Calculated properties

Ba4GeSeBr2 (space group P2/m)
functional: r²SCAN+rVV10
mean atoms-in-molecules (AIM) basin volume for Ba: 30.9 Å^3
mean atoms-in-molecules (AIM) basin volume for Ge: 50.2 Å^3
mean atoms-in-molecules (AIM) basin volume for Se: 44.2 Å^3
mean atoms-in-molecules (AIM) basin volume for Br: 44.0 Å^3

Ag (space group R3̄m)
functional: r2SCAN meta-GGA
mean atoms-in-molecules (AIM) basin volume for Ag: 17.3 Å^3

La2PdGa2 (space group C2/m)
functional: r2SCAN meta-GGA
mean atoms-in-molecules (AIM) basin volume for La: 23.7 Å^3
mean atoms-in-molecules (AIM) basin volume for Pd: 25.0 Å^3
mean atoms-in-molecules (AIM) basin volume for Ga: 22.7 Å^3

PrPd2O4 (space group I41/a)
functional: r2SCAN meta-GGA
mean atoms-in-molecules (AIM) basin volume for Pr: 16.1 Å^3
mean atoms-in-molecules (AIM) basin volume for Pd: 13.9 Å^3
mean atoms-in-molecules (AIM) basin volume for O: 11.3 Å^3